Calculated properties

optB88-vdW predicts that orthorhombic SrH4O3 (Pmc21) (-1.6% biaxial strain in the (100) plane) (remark: doubtful) has a hole eff. mass (directional harmonic avg.) of 2.696 mₑ.
PBE predicts that SrCaO2 (P-6m2) (+1% uniaxial strain along [1-100]) has a hole eff. mass (directional harmonic avg.) of 0.813 mₑ.
PBEsol gives monoclinic ZrTi2GeO8 (P2) (+3% uniaxial strain along [010], other dimensions held) (remark: doubtful) a hole eff. mass (directional harmonic avg.) of 3.709 mₑ.
Measurements on unstrained CuI (F-43m) find a hole mass of 1.4 m_e (from emission band temperature shift, exciton-electron collision emission). PBE gives marshite (copper monoiodide) (-1% biaxial strain in the (111) plane) a hole eff. mass (directional harmonic avg.) of 0.447 mₑ, an elastic strain energy of 1.357 meV per atom and a mean in-plane normal stress in the tension-positive convention of -0.738 GPa.